evGW0 from r2SCAN gives orthorhombic Ag2 Hf1 S3 [Cmce, No. 64] an evGW0 direct band gap of 2.45 eV. r²SCAN predicts that UHfNb2C4 [P2/m] has an enthalpy of formation of -0.70 eV atom⁻¹. r2SCAN+U gives orthorhombic Fe1 Li1 Mn1 O4 [Imma, No. 74] a ρ of 4.26 g cm⁻³ and an energy relative to competing phases of 19 meV atom⁻¹. r²SCAN predicts that cubic Ca1 Pb7 [Fm3̄m, No. 225] has a volume per atom of 30.6 Å³ per atom.